Q: What does LDA give for LiH₂N (P4₂/ncm, tetragonal) (remark: doubtful: it includes the strain energy of another functional's geometry)?
A: The energy per atom referenced to the I4̄ structure is 15.20 meV/atom.

Task: estimate the r²SCAN+D3(BJ) result for Cu₂ZnPbS₄ (Pmn2₁, orthorhombic) (remark: doubtful: it includes the strain energy of another functional's geometry).
Answer: energy per atom referenced to the I4̄ structure 8.99 meV/atom

Q: What does PBEsol+D3 give for ZnGa₂S₄ (R3̄m, rhombohedral) (remark: doubtful: it includes the strain energy of another functional's geometry)?
A: The energy per atom referenced to the I4̄ structure is 69.95 meV/atom.

Q: What does r²SCAN+D3(BJ)-ATM give for Ag2ZnSnS4 (I-42m)?
A: The energy per atom referenced to the I4̄ structure is 19.34 meV/atom.

Task: estimate the PBE result for ZnIn₂Se₄ (Fd3̄m, cubic).
Answer: energy per atom referenced to the I4̄ structure 64.25 meV/atom